Calculated properties

r2SCAN+rVV10 gives the tetragonal MgF2(101)/orthorhombic PbO(100) interface a work of separation of 0.271 J/m², a shortest distance across of 3.16 Å and an interface dipole of -0.0542 eV. DFT (r2SCAN) predicts that a Zn3Au/HfO2 stack (remark: a learned potential made the glass) has a work function of the parted electrode of 4.27 eV and a unrelaxed work of separation of 0.986 J/m². r2SCAN+rVV10 predicts that P63mc CdS(11-20) on Fddd Sc2Te3(001) has a work of separation of 0.410 J/m², a shortest distance across of 2.69 Å and an interface dipole of -0.0564 eV. r2SCAN with HSE06 band edges gives the Cu–CdTe(110) interface (remark: this method failed a lab check: a barrier's change between two contacts on one III–V crystal; this method failed a lab check: a barrier's change between two nitrides or other such compounds on Si or Ge) an electron barrier of 0.139 eV and a hole barrier of 1.10 eV. Experiment gives Cu on CdTe a Schottky barrier for electrons of 0.82 eV (300 K, n-type) and a Schottky barrier for holes of 0.95 eV. r2SCAN+rVV10 gives the cubic PbS(100)/tetragonal InGaP2(100) [zincblende (110)] interface a work of separation of 0.467 J/m², a shortest distance across of 2.12 Å and an interface dipole of -1.19 eV. r2SCAN+rVV10 predicts that Li(110)/TaN-ended Ta2N(−12−11) has a work of separation of 2.23 J/m², a work of adhesion (at most twice the metal's surface energy) of 1.10 J/m², a contact angle of 0 degrees and a spacing of 2.13 Å. r2SCAN+rVV10 gives the L12 ScRh3(110)/α-Nd2S3(101) interface, fit 2 a shortest distance across of 2.30 Å and an interface dipole of 0.597 eV. r2SCAN+rVV10 gives the fluorite-type PtIn2(110)/cubic Nb3Pt(110) interface a work of separation of 3.27 J/m², a shortest distance across of 2.67 Å and a contact potential of 0.366 eV. DFT (r2SCAN) predicts that Ca in Cu at 550 K has a free energy of segregation to grain boundaries of -1.34 eV, a segregation energy at the deepest site of -1.51 eV and a volume added per dissolved atom of 14.2 Å³. r2SCAN+rVV10 with HSE06 band edges gives Fm-3m PbTe(110) on I4/mmm RbAgO(101) a valence offset (film less substrate) of 0.774 eV and a conduction offset (film less substrate) of -1.72 eV. r2SCAN+rVV10 with HSE06 band edges gives orthorhombic SrZrO3(010) on trigonal Te(10-10) a valence offset (film less substrate) of -2.35 eV and a conduction offset (film less substrate) of 2.54 eV. HSE06+SOC gives the interface of InxGa1−xAs (x = 0.25) with In0.5Al0.375Ga0.125As (substrate: InP(001)) an electron barrier from the first layer into the second of 0.298 eV, a hole barrier from the first layer into the second of 0.288 eV, a calculated first layer's gap of 0.609 eV and a calculated second layer's gap of 1.19 eV. r2SCAN+rVV10 gives the tetragonal V3B2(100)/orthorhombic PdSe2(001) interface a shortest distance across of 2.02 Å and an interface dipole of -1.39 eV. r2SCAN+rVV10 gives the cubic CeO2(111)/hexagonal ZnO(0001)B interface, fit 2 a work of separation of 1.42 J/m² and a shortest distance across of 2.10 Å. r2SCAN+rVV10 with HSE06 band edges gives a film of fcc Co(110) on hexagonal MoTe2(0001) (remark: this method failed a lab check: a barrier's change between two metals on one substrate) an electron barrier of 0.407 eV and a hole barrier of 0.801 eV. r2SCAN+rVV10 predicts that the cubic YP(100)/rhombohedral KLaTe2(01-12) interface (remark: this method failed a lab check: work of separation) has a work of separation of 0.357 J/m². r2SCAN+rVV10 gives the L12 VIr3(110)/cubic ErNiSb(110) interface (remark: this method failed a lab check: work of separation) a work of separation of 3.55 J/m². r2SCAN+rVV10 predicts that the cubic Pd3Sn(100)/tetragonal Ca4Sb2O(001) interface (remark: this method failed a lab check: work of separation) has a work of separation of 1.95 J/m². r2SCAN+rVV10 with HSE06 band edges gives the monolayer α-In2Se3 (tetrahedral In down)/Co(0001) interface (remark: the sheet didn't stay whole; this method failed a lab check: a barrier's change between two contacts, against spectra) an electron barrier of -0.0421 eV and a hole barrier of 1.58 eV. r2SCAN+rVV10 predicts that the cubic CaTe(100)/half-Heusler YPtSb(100) interface, fit 2 has a work of separation of 1.42 J/m², a shortest distance across of 2.94 Å and an interface dipole of -0.890 eV. r2SCAN+rVV10 with HSE06 band edges predicts that tetragonal Na2HgO2(001) on monoclinic Y2MoO6(110) has a valence offset (film less substrate) of 2.09 eV and a conduction offset (film less substrate) of 1.55 eV. r2SCAN+rVV10 with HSE06 band edges gives a film of tetragonal Pd4S(001) on tetragonal ZnGa2S4(100) (remark: this method failed a lab check: a barrier's change between two metals on one substrate) an electron barrier of 1.96 eV and a hole barrier of 1.61 eV. r2SCAN+rVV10 with HSE06 band edges predicts that P6/mmm YCu5(10-10) on P63mc CdS(10-10) (remark: this method failed a lab check: a barrier's change between two metals on one substrate) has an electron barrier of -0.259 eV and a hole barrier of 2.45 eV. r2SCAN+rVV10 predicts that the fcc Th(111)/rhombohedral GeSb2Te4(0001) interface (remark: this method failed a lab check: work of separation) has a work of separation of 1.26 J/m². r2SCAN+rVV10 with HSE06 band edges predicts that rhombohedral GeSb2Te4(0001) on monoclinic BiVO4(010) has a valence offset (film less substrate) of 2.78 eV and a conduction offset (film less substrate) of -0.133 eV. r2SCAN+rVV10 gives P-3m1 PtSe2(0001) on Fd-3m LiGa(111) a work of separation of 0.814 J/m², a shortest distance across of 2.43 Å and a contact potential of 1.82 eV. r2SCAN+rVV10 gives the orthorhombic Ag3Sn(001)/tetragonal TeO2(101) interface a shortest distance across of 2.16 Å and an interface dipole of 0.0426 eV. r2SCAN+rVV10 with HSE06 band edges predicts that a film of hcp Lu(0001) on X1-La2SiO5(10-1) (remark: this method failed a lab check: a barrier's change between two metals on one substrate) has an electron barrier of 1.35 eV and a hole barrier of 4.89 eV. r2SCAN+rVV10 gives Sb(0001) on HfC(001) (rock salt structure) a work of separation of 0.700 J/m², a work of adhesion (at most twice the metal's surface energy) of 0.601 J/m², a contact angle of 0 degrees and a spacing of 2.67 Å. r2SCAN+rVV10 predicts that the tetragonal MgF2(100)/cubic Ge(100) interface has a work of separation of 0.390 J/m², a shortest distance across of 2.12 Å and an interface dipole of 0.448 eV. HSE06 with r2SCAN's spin-orbit shift gives monolayer WSe2 stacked on monolayer MoTeS a calculated lower sheet's gap of 1.49 eV and a calculated upper sheet's gap of 1.72 eV. HSE06 with r2SCAN's spin-orbit shift gives monolayer HfSe2 stacked on monolayer GeS a calculated lower sheet's gap of 2.38 eV and a calculated upper sheet's gap of 1.13 eV.